Compound & Space group & System & Functional & Density of states within about 0.4 eV of the Fermi level [states/eV per atom] \\
\hline
TiPd & P4/mmm & In substituting for Pd, 1 in 16 & HSE06 hybrid DFT & 0.885 \\